Task: estimate the r²SCAN result for an O atom (bonded to 1 In, 1 Ga and 1 Zn; 4.00 Å from the defect) at interstitial H (charge -1; as a hydroxyl; nearest metals Zn at 2.5 Å, In at 2.7 Å, Ga at 2.9 Å, In at 3.0 Å and In at 3.0 Å) in a-InGaZnO4 (cooling rate 270 K/ps) (remark: not checked against measurements; a learned potential made the glass; it may ionize in a larger cell; metals trap two of the electrons, and in HSE06 such forms are almost never as stable as charge +1; without the cell's charged background, about 0.2 eV higher per unit of positive charge; with the core hole its sign may differ).
Answer: initial-state O 1s core-level shift (CLS) from the mean O binding energy in the defect-free film -0.09 eV and initial-state O 1s core-level binding energy shift relative to the same atom in the defect-free structure 0.01 eV